compound; case; functional; remark; result
(101̄0)-oriented β-Si₃N₄ with 4.5 NH₂ and 4.5 NH surface species per nm²; band of the scissor of NH2 bonded to Si (6 modes per cell) at the reacting site before the step N-H* + HfCl4 → N-HfCl3* + HCl, lateral cell size 1.3 nm²; PBEsol; "not checked against measurements; rough, from few k-points"; infrared intensity (per cell, summed over both in-plane directions) 35 km/mol
hydroxylated α-cristobalite SiO₂(101) (single silanols, 4.9 OH/nm²); "band of the Si-O stretch of OH bonded to Si (mixed with the motion of the slab's own bonds; the lower in wavenumber of 2 such; one mode per cell) at the reacting site before the step O-HfCl3* + HCOOH → O-HfCl2(O2CH)* + HCl (earlier: HfCl4 binds at O-H and loses Cl as HCl), lateral cell size 1.6 nm²"; PBEsol; not checked against measurements; infrared intensity (per cell, field normal to the surface) 80 km/mol